Computed values

Within TASK, V_O defect in the interface region of a-ZrO₂ on a-Al₂O₃ (0.6 Å into the amorphous ZrO2 from interface 1) (remark: one site in one model; shallow levels aren't counted; a lower structure may be missing) is found to have an energetically favored charge state with the Fermi level at the top of the valence band of amorphous ZrO₂ of 2 e and a stable charge state with the Fermi level at the conduction band minimum of a-ZrO₂ of 0.00 e.